Simulation summary

compound, space group, case, method, remark, result
NbSi2, P6222, interstitial H next to a vacancy of Nb, r2SCAN + defect scattering theory, not checked against measurements, Tr(Δρ0)/(3c) (c → 0) 70.8 μΩ cm per at.%; specific residual resistivity along the a axis (dilute limit) 88.5 μΩ cm per at.%; dilute-limit defect resistivity per at.% for current along c 35.4 μΩ cm per at.%
"aminated monoclinic HfO2(001), with 3.8 bridging NH2 and 3.8 bridging OH per nm², then modified (NH2 replaced by Cl: 0.9 per nm²)", -, "recoil ejection of HfCl from the surface, kick along the outward normal to the group HfCl as a whole, which has 5 Hf-O bonds to the surface and whose Hf lies 2.54 Å below the highest atom, 1.06 nm² cell at 0 K", r2SCAN+rVV10 on r2SCAN geometries, not checked against measurements, rigid separation energy of neutral HfCl from the surface (no atoms relaxed) 20.63 eV